Calculated properties

Q: What does rVV10 give for triclinic C₇H₅Br₂NO₂ (space group P-1, triclinic) ([001] axis strained uniaxially by -1%) (remark: doubtful)?
A: The mean electron effective mass is 5.29 m_e.

Task: estimate the PBE0 result for tetragonal CHN (P = 2 GPa).
Answer: calculated band gap 8.97 eV

Task: estimate the GAM result for rhombohedral ZrY₂CaO₆ (space group R3, rhombohedral).
Answer: formation energy -3.00 eV/atom

Q: What does HSE give for Sc2SSe2 (space group C2/m)?
A: The calculated band gap is 1.54 eV.

Q: What does HSE give for Sc6Ru3Pd2 (space group Immm)?
A: The lowest optical phonon at the zone centre (negative if imaginary) is 87.64 cm⁻¹.

Task: estimate the SevenNet-0 (machine-learned potential) result for tetragonal Tl₂Ba₃O₆ (space group I4/mmm, tetragonal).
Answer: lowest optical phonon at the zone centre (negative if imaginary) -44.05 cm⁻¹

Task: estimate the rVV10 result for TaNbTe4 (space group R3m) (remark: without LO-TO splitting).
Answer: highest zone-center phonon frequency 241 cm-1

Task: estimate the PET-OMat-S (machine-learned potential) result for orthorhombic SnZnCu₂SeTe₃ (space group Ama2, orthorhombic).
Answer: lowest optical phonon at the zone centre (negative if imaginary) 36.71 cm⁻¹

Q: What does HSE give for trigonal VNbTaN₃ (space group P3m1, trigonal) (biaxial ε_∥ = +0.5%, (0001) plane)?
A: The density of states within about 0.2 eV of the Fermi level is 0.029 states/eV per atom.

Task: estimate the GGA-PBEsol result for cubic CoNaCs₂C₆N₆ (space group Fm-3m, cubic).
Answer: volume 19.9 Å³/atom

Task: estimate the r²SCAN result for monoclinic C₂CuN₂Se₂ (space group C2/m, monoclinic) (P = 0.5 GPa).
Answer: net magnetic moment 0.09 μB/atom

Task: estimate the PET-OMat-S (machine-learned potential) result for Cr2HfZr2S8 (space group C2/m).
Answer: lowest optical phonon at the zone centre (negative if imaginary) 91.68 cm⁻¹

Q: What does HSE give for tetragonal Al₂CuPSe₂ (space group I-4m2, tetragonal)?
A: The calculated band gap is 2.06 eV.

Q: What does GGA-PBEsol give for CsY2F7 (space group Cmmm)?
A: The volume is 17.4 Å³/atom.

Task: estimate the PET-OMat-S (machine-learned potential) result for tetragonal CuAg (space group P4/mmm, tetragonal) ([110] axis strained uniaxially by -2.25%).
Answer: volume 14.8 Å³/atom

Task: estimate the PET-MAD-S 1.6 (machine-learned potential) result for monoclinic SnCu₃In₂Sb₃ (space group Cm, monoclinic) ([010] axis strained uniaxially by -3%).
Answer: energy relative to the unstrained cell 1.474 meV/atom and uniaxial stress, positive in tension -0.905 GPa

Q: What does r²SCAN give for Ba2CoAuN (space group P4/mmm) (+0.5% biaxial strain in the (001) plane)?
A: The strain normal to the (001) plane is -0.112 %.

Task: estimate the GGA-PBEsol result for orthorhombic Pd₅Fe₂ (space group Immm, orthorhombic).
Answer: density 11.01 g/cm³, mean distance to the nearest neighbour 2.664 Å, lattice constant a 2.714 Å, lattice constant b 3.725 Å, lattice constant c 19.21 Å and mean distance from the Pd site to its 12 nearest neighbours 2.703 Å

Task: estimate the SevenNet-0 (machine-learned potential) result for rhombohedral LaCsSTe (space group R3m, rhombohedral).
Answer: volume 38.6 Å³/atom

Task: estimate the rVV10 result for triclinic CH₈N₄O₄Te (space group P-1, triclinic) (biaxial ε_∥ = -2%, (100) plane).
Answer: mean electron effective mass 0.98 m_e

Task: estimate the GAM result for tetragonal CdLiAgSiS₄ (space group I-4, tetragonal).
Answer: formation energy -0.65 eV/atom

Q: What does PET-OMAD-S (machine-learned potential) give for rhombohedral BiYRbH (space group R3m, rhombohedral)?
A: The elastic constant C44 is 6.42 GPa, the Poisson's ratio (Hill average) is 0.287, the longitudinal speed of sound in a polycrystal is 2.392 km/s, the transverse speed of sound in a polycrystal is 1.308 km/s and the elastic Debye temperature is 131.3 K.

Experimentally, BiO2 (C2/c) has an optical gap of 2.0 eV (monoclinic, powder, UV-Vis diffuse reflectance).
Q: What does HSE give for monoclinic BiO₂ (space group C2/c, monoclinic)?
A: The calculated band gap is 2.28 eV.

Task: estimate the PET-MAD-S 1.6 (machine-learned potential) result for zircon VLuO₄ (biaxial ε_∥ = -1.5%, (001) plane).
Answer: energy relative to the unstrained cell 4.935 meV/atom and mean in-plane stress, positive in tension -4.240 GPa